DFT results

LAK on r²SCAN geometries gives a Ga atom (bonded to 5 O; 3.87 Å from the defect) at an O vacancy (charge 0; the missing O was bonded to 4 In; nearest metals In at 1.6 Å, In at 2.2 Å, In at 2.2 Å, In at 2.6 Å and In at 3.6 Å) in a-InGaO (In:Ga = 2:1) (remark: such values missed their lab check; a learned potential made the glass) a ⁷¹Ga quadrupole coupling C_Q (eQV_zz/h) of 15.0 MHz. DFT-r2SCAN gives a Ga atom (bonded to 4 O at 1.80 to 1.89 Å) in amorphous In-Ga-Zn oxide (In:Ga:Zn = 1:4:1) (defect-free, quenched sample 5) (remark: such values missed their lab check; a learned potential made the glass; the sign means little, as η is near 1) a ⁷¹Ga quadrupole coupling C_Q (eQV_zz/h) of 19.5 MHz and an EFG asymmetry parameter η of 0.93. DFT-r2SCAN gives a Ga atom (bonded to 4 O at 1.81 to 1.86 Å) in a-In–Ga–Zn–O with cation ratio In:Ga:Zn = 3:1:1 (defect-free, melt-quenched sample 8) (remark: such values missed their lab check; a learned potential made the glass; the sign means little, as η is near 1) a ⁷¹Ga quadrupole coupling C_Q (eQV_zz/h) of 11.5 MHz and an EFG asymmetry parameter η of 0.91. LAK on r²SCAN geometries predicts that a Ga atom (bonded to 4 O; 3.93 Å from the defect) at interstitial H (charge -1; as a hydroxyl; nearest metals Ga at 2.5 Å, Ga at 2.6 Å, Ga at 2.9 Å, Ga at 3.2 Å and Ga at 3.2 Å) in amorphous Ga2O3 (remark: such values missed their lab check; a learned potential made the glass; it may ionize in a larger cell; metals trap two of the electrons) has a ⁷¹Ga quadrupole coupling C_Q (eQV_zz/h) of -17.9 MHz. DFT-r2SCAN gives a Ga atom (bonded to 4 O; 3.09 Å from the defect) at an O vacancy (charge +2; the missing O was bonded to 2 Ga and 1 Zn; nearest metals Ga at 2.1 Å, Zn at 2.1 Å, Ga at 2.5 Å, Zn at 2.8 Å and Ga at 3.1 Å) in a-GaZnO (Ga:Zn = 2:1) (remark: such values missed their lab check; a learned potential made the glass; includes a lasting rearrangement of the glass) a ⁷¹Ga quadrupole coupling C_Q (eQV_zz/h) of 24.1 MHz and an EFG asymmetry parameter η of 0.12. DFT-r2SCAN gives a Ga atom (bonded to 4 O; 3.00 Å from the defect) at an O vacancy with one H 2.7 Å away (charge -1; as H on metal; the missing O was bonded to 2 In and 1 Zn; the metals nearest to the vacant site are Zn at 1.7 Å, In at 1.7 Å, In at 2.3 Å, Zn at 3.2 Å and In at 3.3 Å) in amorphous InGaZnO₄ with a low mass density of 5.53 g cm⁻³ (remark: such values missed their lab check; a learned potential made the glass; metals trap two of the electrons, and in HSE06 such forms are almost never as stable as charge +1) a ⁷¹Ga quadrupole coupling C_Q (eQV_zz/h) of 21.1 MHz and an EFG asymmetry parameter η of 0.52. DFT-r2SCAN gives a Ga atom (bonded to 4 O; 3.49 Å from the defect) at interstitial H (charge -1; as H on metal; nearest metals Ga at 1.6 Å, Ga at 2.9 Å, In at 3.0 Å, Zn at 3.5 Å and Ga at 3.5 Å) in a-In–Ga–Zn–O with cation ratio In:Ga:Zn = 3:2:1 (remark: such values missed their lab check; a learned potential made the glass; usually not the lowest form at this charge) a ⁷¹Ga quadrupole coupling C_Q (eQV_zz/h) of 18.1 MHz and an EFG asymmetry parameter η of 0.24. DFT-r2SCAN gives a Ga atom (bonded to 5 O; 3.89 Å from the defect) at an O vacancy with one H 5.5 Å away (charge +1; as H on metal; the missing O was bonded to 1 In and 2 Ga; the metals nearest to the vacant site are Ga at 1.8 Å, Ga at 2.1 Å, In at 2.3 Å, Ga at 2.8 Å and Ga at 3.3 Å) in a-In–Ga–Zn–O with cation ratio In:Ga:Zn = 2:3:1 (remark: such values missed their lab check; a learned potential made the glass) a ⁷¹Ga quadrupole coupling C_Q (eQV_zz/h) of 20.2 MHz and an EFG asymmetry parameter η of 0.84.